## Cd$_{3}$SeTe$_{2}$ (P2)
M06-HF results
theoretical widest band gap in the vicinity of the Fermi level: 6.148 eV
theoretical energy of the lowest unoccupied state relative to the highest occupied state: 6.148 eV